DFT results

Calculations on a Ca substitutional on Al complexed with a Cl substitutional on O (Ca$_{Al}$–Cl$_{O}$) in sapphire (aluminum oxide) (charge +1, spin 1/2, about C1 symmetry, nucleus: Ca with 7 O at 2.09 to 2.86 Å and 1 Cl at 2.51 Å, part of the defect, 4.0 Å from the atom with the most spin) with HSE06 (remark: the isotropic part lacks core polarization) yield a principal ⁴³Ca hyperfine value (smallest in size) of -9.10 MHz, a principal ⁴³Ca hyperfine value (middle in size) of -9.12 MHz and a principal ⁴³Ca hyperfine value (largest in size) of -20.3 MHz.
With HSE06, we obtain for a C substitutional on N complexed with a Ca substitutional on Al (C$_{N}$–Ca$_{Al}$) in w-aluminum nitride (charge -1, spin 1/2, about C3v symmetry, nucleus: Ca with 3 N at 2.19 to 2.20 Å and 1 C at 2.25 Å, part of the defect, 2.25 Å from the atom with the most spin) (remark: the isotropic part lacks core polarization) a principal ⁴³Ca hyperfine value (smallest in size) of -53.8 MHz, a principal ⁴³Ca hyperfine value (middle in size) of -53.8 MHz and a principal ⁴³Ca hyperfine value (largest in size) of -78.3 MHz.